Calculated properties

We ran r²SCAN+rVV10 on a cluster of 2 Nb atoms on the bare TaC(100) surface (lowest form found, unreacted with the surface) (remark: this method missed its lab check) and found that its energy per atom to break the cluster up completely into isolated adatoms on the surface is 0.92 eV, its E_detach (one atom to an isolated adatom) is 1.84 eV, its per-atom energy with the bulk metal as zero is 1.51 eV and its Eb = (E_slab + n E_atom − E_cluster/slab)/n is 5.25 eV.

We ran DD-r²SCAN on a hafnium dopant on an aluminum site (Hf_Al) in w-aluminum nitride (net spin 0 μB at charge +1 and 1 μB at charge 0) (remark: such barriers missed their lab check, and real ones can be far lower) and found that its Marcus barrier for electron capture in charge state +1 is 0.01 eV.

We ran CCSD(T)//ωB97X-D3(BJ) on the reaction of W(CH3)6 with HI to form W(CH3)5I and CH4 in the gas phase (remark: the same calculation in ωB97M-V missed its lab check on transition metals' reaction enthalpies) and found that its reaction enthalpy ΔHr (298 K) is -147.8 kJ mol⁻¹.

We ran PBEsol on rescaled r²SCAN geometries on decohesion between adjacent (111) planes in magnesium oxide (Fm-3m) (cut between atomic planes 1.21 Å apart, with O outermost on one side and Mg on the other) (remark: not checked against measurements; may depend on the slab's thickness) and found that its relaxed cleavage energy (sum over both faces, 1×1 cell) is 11.42 J/m2 and its sum of the unrelaxed surface energies of the two cleavage faces (γ1 + γ2) is 11.74 J/m2.

We ran rev-vdW-DF2 on the dissociation of adsorbed AlH(CH3)2 into adsorbed AlH(CH3) and CH3 on the Al/Rh-terminated RhAl(110) surface bearing 3.0 CH2CHCH2 per nm² (1.01 nm² cell) (remark: the saddle has no imaginary mode on a rigid slab) and found that its TS Al···C distance (bond cleavage) is 3.19 Å, its net Bader charge on the adsorbate in the activated complex is 0.23 e and its ΔE_ZPE‡ for the forward reaction is -0.02 eV.

We ran RPBE//rev-vdW-DF2 on the reaction Cu(Me-amd)* + H* → Cu* + HMe-amd* on Al/Cu-terminated θ-CuAl2(101) (HMe-amd: N,N'-dimethylacetamidine, Me-amd: N,N'-dimethylacetamidinate) (remark: this method puts whole depositions too far uphill) and found that its reaction energy E_rxn, non-interacting separate adsorbates is 0.30 eV.

When a single adatom of Co on Cu(100) with one quarter of its top-layer sites taken by Au is calculated with transition-state theory on r²SCAN+rVV10 (remark: not checked against measurements; the added element's arrangement is assumed), the Γ_hop per path in the easiest direction at 25 °C is 36 s⁻¹, the Γ_hop per path in the easiest direction at 100 °C is 5900 s⁻¹, the Γ_hop per path in the easiest direction at 250 °C is 2e+06 s⁻¹ and the Γ_hop per path in the easiest direction at 400 °C is 4.9e+07 s⁻¹.

We ran ωB97M-V/SMD//B3LYP-D4 on the intermediate in the aqueous cleavage of the Si-O bond of Si(OH)2-O in the ring Si(OH)2O(SiH2O) (a cluster model of strained SiO2) by HO2⁻ (keeping its O-O bond) (3 further explicit waters, etchant at 1 mol/L, associative path; at this point: adduct) and found that its Wiberg bond order between the central Si and the leaving O is 0.60, its IAO atomic charge at the Si centre is 1.85 e and its intrinsic atomic orbital (IAO) charge of the departing oxygen is -1.02 e.

We ran LAK on r²SCAN geometries on an O atom (bonded to 3 In and 1 Zn; 3.68 Å from the defect) at interstitial H (charge +1; as a hydroxyl; nearest metals In at 2.8 Å, Zn at 2.8 Å, In at 2.9 Å, Ga at 3.4 Å and In at 3.7 Å) in amorphous In-Ga-Zn-O (In:Ga:Zn = 10:1:1) (remark: such values missed their lab check; a learned potential made the glass; includes a lasting rearrangement of the glass) and found that its ¹⁷O quadrupole coupling C_Q (eQV_zz/h) is 1.44 MHz.

We ran transition-state theory on r²SCAN+rVV10 with PBEsol's prefactor on Si/W(211) (single adatom) (remark: this method missed its lab check on barriers; the program warned about an electronic state; the slab's magnetism may be an artefact) and found that its Γ_hop per path in the easiest direction at 25 °C is 56 s⁻¹, its Γ_hop per path in the easiest direction at 100 °C is 8900 s⁻¹, its Γ_hop per path in the easiest direction at 250 °C is 2.9e+06 s⁻¹ and its Γ_hop per path in the easiest direction at 400 °C is 7.1e+07 s⁻¹.

When an indium dopant on a hafnium site (In_Hf) in o-hafnium oxide (Pca2_1) (charge +1, spin 1, about C1 symmetry, nucleus: O with 2 Hf at 2.12 to 2.18 Å, 1 In at 2.33 Å and 1 O at 2.42 Å, with the most spin) is calculated with DD-PBE0 on HSE06 geometries (remark: a lower, rearranged state exists; the electron may be partly the host's own), the isotropic hyperfine interaction with the oxygen-17 nucleus is -21.4 MHz, the anisotropic ¹⁷O hyperfine coupling constant b (A∥ = a + 2b) is -53.5 MHz, the ¹⁷O quadrupole coupling constant is -11.6 MHz and the spin density integrated over the atom's Voronoi cell is 0.699 electrons.

When interstitial H (2.0 Å into the amorphous ZrO2 from the electrode's outer plane; nearest its centre are H at 0.0 Å, O at 1.0 Å and O at 2.0 Å) in a stack of amorphous ZrO2 between TiN(001) electrodes with 5.2 more O per nm² is calculated with PBEsol on r²SCAN geometries (remark: atoms' shifts narrowly missed their lab check; one small model of the interface), the defect-induced O 1s BE shift in the initial-state approximation (one atom, 1.0 Å from the defect center) is 0.69 eV, the defect-induced O 1s BE shift in the initial-state approximation (one atom, 2.0 Å from the defect center) is 0.05 eV, the defect-induced O 1s BE shift in the initial-state approximation (one atom, 2.3 Å from the defect center) is 0.09 eV, the defect-induced N 1s BE shift in the initial-state approximation (one atom, 2.4 Å from the defect center) is 0.08 eV, the defect-induced Ti 2p BE shift in the initial-state approximation (one atom, 2.4 Å from the defect center) is -0.05 eV and the defect-induced O 1s BE shift in the initial-state approximation (one atom, 2.5 Å from the defect center) is 0.03 eV.

We ran rev-vdW-DF2 on the band of the bend of GeH bonded to Ge and two Si (2 modes per cell) at the reacting site after the step Ge2H6(g) → Ge2H5* + H* (at the two atoms of one dimer (bare Ge and bare Ge)) on Si(001)-(2×1) slab with the remaining surface sites passivated by hydrogen (2.4 nm² cell) (remark: not checked against measurements; the product may have lower forms) and found that its integrated IR absorption intensity per cell, polarised along the surface normal is 0.8 km/mol.

We ran HSE06 ΔSCF on a C atom (bonded to 4 Si at 1.83 to 2.18 Å; 3.1 Å from the defect's centre; 1.3 Å into the 4H-SiC from the interface at the Si face (0001) of 4H-SiC) at a C vacancy (charge -2; 3.8 Å into the 4H-SiC from the interface at the Si face (0001) of 4H-SiC) in a stack of SiO2 on 4H-SiC(0001) and (000-1) (remark: atoms' shifts narrowly missed their lab check; one small model of the interface) and found that its C 1s chemical shift relative to the same atom in the absence of the defect is -1.50 eV.

When an N atom (in Cl3H5HfN3Ti; bonded to 2 H and Hf; donating an H bond to N) of the adsorbed product of the step Hf-N-H* + TiCl4 → Hf-N-TiCl3* + HCl (earlier: HfCl4 binds at N-H and loses Cl as HCl, then NH3 replaces the grafted group's Cl with NH2, releasing HCl (three times)) on (0001) face of beta-Si3N4 bearing 6.0 NH2 and 6.0 NH species per square nanometre (coverage 0.67 per nm²) is calculated with HSE06 ΔSCF on r²SCAN+rVV10 geometries (remark: its lab check passed, but had no case like this; the product may have lower forms), the N 1s core-level binding energy (CLBE, from the surface's pre-adsorption vacuum level, aligned to one measured peak) is 401.03 eV and the N 1s chemical shift referenced to the substrate's own N 1s line is 0.59 eV.

When a silver dopant on a zinc site adjacent to an oxygen vacancy (Ag_Zn–V_O) in wurtzite zinc oxide (net spin 1 μB at charge 0 and 0 μB at charge -1) is calculated with HSE06 (remark: one charge is never the lowest (negative U)), the offset ΔQ of the potential energy curve minima for charge states 0 and -1 is 3.55 amu^½ Å and the maximum ionic displacement between the 0 and -1 charge states is 0.25 Å.

We ran HSE06 on an H interstitial near where pseudomorphic In0.5Ga0.5As meets the (001) face of InP (8.9 Å into the In0.5Ga0.5As from interface 1, bonded to 1 As at charge +1, bonded to 1 Ga at charge -1) (remark: one site in one model; one charge is only metastable; this method missed its lab check) and found that its optical (vertical) defect level for charge 0 → +1, referenced to the valence band edge of In0.5Ga0.5As is 0.73 eV, its structural relaxation energy after vertical charging, q = 0 to q = +1 is 0.36 eV and its total mass-weighted displacement, +1/0 is 3.1 amu^½ Å.

When the reaction O-H* + InMe3 → O-InMe2* + CH4 (first ligand exchange) on GaN(0001), with OH on three in four of the top Ga atoms and H2O on the rest (1.05 nm² cell) is calculated with rev-vdW-DF2//r²SCAN+rVV10 (remark: r2SCAN+rVV10 missed its lab check on barriers; other bonds change too; the polar slab has an unscreened field), the forward reaction barrier from the adsorbed state is 0.30 eV, the ΔE‡ measured from the infinitely separated reactants is -0.42 eV, the Eb,rev referenced to the adsorbed products is 1.61 eV and the max(Ej − Ei) over all states i and later states j of the reaction path, including the desorbed state is 0.30 eV.

We ran RPBE on α-molybdenum monoboride (remark: not checked against measurements) and found that its λ is 0.397, its a-axis transport EPC constant is 0.429, its transport electron-phonon coupling constant λtr along c is 0.385 and its ω_log is 30.4 meV.

We ran r2SCAN on one additional He atom incorporated in an amorphous TiN matrix (mean over cells, at the highest saddle of the easiest endless path) (remark: a learned potential made the glass) and found that its closest host-atom distance from He is 1.91 Å and its coordination number of He is 5.

When the reaction Ru(CH3)Cp(CO)2* → Ru(CH3)(CO)2* + (Cp)* on Ru(0001) precovered with 7.5 NH per nm² (1.59 nm² cell) is calculated with r²SCAN+rVV10//rev-vdW-DF2 (remark: the same calculation in rev-vdW-DF2 missed its lab check on clean surfaces' barriers; the layer has a lower arrangement that the search missed; DFT didn't follow the whole path; an earlier saddle may be higher), the activation barrier relative to the adsorbed reactant is 1.83 eV and the transition-state energy referenced to the vapor-phase reactant is -0.95 eV.

When aqueous-phase rupture of the Si-H bond of the Si model Si(SiH3)2F-H by OH⁻ accompanied by N(CH3)4⁺ (3 further explicit waters, etchant at 1 mol/L, its parts already together, associative path) is calculated with PBE0-D3(BJ)/SMD//B3LYP-D4 (remark: this method missed its lab check; the change with temperature is unreliable), the log10(k_Eyring/s⁻¹) per bond at 80 °C with 1 mol/L pre-associated etchant is 7.3.

When the reaction Zr(N(CH3)2)3* → Zr(N(CH3)2)2* + N(CH3)2* on Al-terminated D023-ZrAl3(110) is calculated with RPBE//rev-vdW-DF2, the activation barrier relative to the adsorbed reactant is 0.95 eV.

When the complexation reaction [MoO(OH)3(H2O)] + C2H8O7P2 ⇌ [MoO(C2H6O7P2)(OH)(H2O)2] + H2O in aqueous medium (ligand, in any protonation state: 1-hydroxyethane-1,1-diphosphonate) is calculated with PBE0-D3(BJ)/SMD//B3LYP-D4 with 12 explicit outer waters (remark: not checked against measurements, and ωB97M-V/SMD's mean absolute error on binding constants is 2.5 log units), the common logarithm of the reaction equilibrium constant at 25 °C is 6.5.